Calculated properties

monoclinic ZrO2 in P21/c, C on O's site next to La on Zr's site, charge +3, on the O site with 3 Zr at 2.05 to 2.16 Å; DFT-r2SCAN (remark: such values missed their lab check); initial-state O 1s BE shift vs. pristine bulk (one atom at 3.3 Å from the defect center, lower-valued of 2 distinct environments there) 0.31 eV; O 1s BE shift vs. defect-free bulk in the initial-state approximation (single atom 3.3 Å from the defect centre, higher-valued of 2 environments at this distance) 0.62 eV; ΔE_B(O 1s) w.r.t. perfect bulk (initial-state approx., 1 atom, 3.5 Å from defect center) 0.48 eV; ΔE_B(O 1s) w.r.t. perfect bulk (initial-state approx., 1 atom, 3.6 Å from defect center) 0.41 eV; ΔE_B(O 1s) w.r.t. perfect bulk (initial-state approx., 1 atom, 3.7 Å from defect center) 0.32 eV; ΔE_B(O 1s) w.r.t. perfect bulk (initial-state approx., 1 atom, 4.3 Å from defect center) 0.64 eV
HfSiO4 in I41/amd, Ti on Hf's site next to a vacancy of O, charge 0; DFT-r2SCAN (remark: such values missed their lab check); initial-state O 1s BE shift vs. pristine bulk (one atom at 1.9 Å from the defect center, lower-valued of 2 distinct environments there) 0.02 eV; O 1s BE shift vs. defect-free bulk in the initial-state approximation (single atom 1.9 Å from the defect centre, higher-valued of 2 environments at this distance) 0.37 eV; initial-state O 1s core-level shift (CLS) in binding energy vs. pristine bulk, mean over 2 atoms 2.1 Å from the defect centre 0.11 eV; ΔE_B(O 1s) w.r.t. perfect bulk (initial-state approx., 1 atom, 2.9 Å from defect center) 0.15 eV; initial-state O 1s core-level shift (CLS) in binding energy vs. pristine bulk, mean over 2 atoms 3.1 Å from the defect centre -0.04 eV; initial-state O 1s core-level shift (CLS) in binding energy vs. pristine bulk, mean over 2 atoms 3.3 Å from the defect centre -0.15 eV
corundum (Al₂O₃), Ga-La pair (Ga_{Al}–La_{Al}), net charge 0 e; DFT-r2SCAN (remark: such values missed their lab check); ΔE_B(O 1s) w.r.t. perfect bulk (initial-state approx., 1 atom, 1.1 Å from defect center) -0.19 eV; ΔE_B(O 1s) w.r.t. perfect bulk (initial-state approx., 1 atom, 2.0 Å from defect center) -0.37 eV; ΔE_B(O 1s) w.r.t. perfect bulk (initial-state approx., 1 atom, 2.1 Å from defect center) -0.42 eV; ΔE_B(O 1s) w.r.t. perfect bulk (initial-state approx., 1 atom, 2.4 Å from defect center) 0.19 eV; ΔE_B(O 1s) w.r.t. perfect bulk (initial-state approx., 1 atom, 2.8 Å from defect center) -0.13 eV; ΔE_B(O 1s) w.r.t. perfect bulk (initial-state approx., 1 atom, 2.9 Å from defect center) -0.47 eV
monoclinic HfO₂ in No. 14, In-Si pair (In_{Hf}–Si_{Hf}), net charge -1 e; DFT-r2SCAN (remark: such values missed their lab check); initial-state O 1s BE shift vs. pristine bulk (one atom at 1.3 Å from the defect center, lower-valued of 2 distinct environments there) 0.15 eV; O 1s BE shift vs. defect-free bulk in the initial-state approximation (single atom 1.3 Å from the defect centre, higher-valued of 2 environments at this distance) 0.30 eV; ΔE_B(O 1s) w.r.t. perfect bulk (initial-state approx., 1 atom, 2.4 Å from defect center) 0.36 eV; ΔE_B(O 1s) w.r.t. perfect bulk (initial-state approx., 1 atom, 2.5 Å from defect center) -0.17 eV; ΔE_B(O 1s) w.r.t. perfect bulk (initial-state approx., 1 atom, 2.6 Å from defect center) -0.38 eV; ΔE_B(O 1s) w.r.t. perfect bulk (initial-state approx., 1 atom, 2.9 Å from defect center) -0.39 eV